Simulation summary

* Mg5Te4S [I-4], (210) facet: r²SCAN+rVV10 surface energy 0.51 J/m²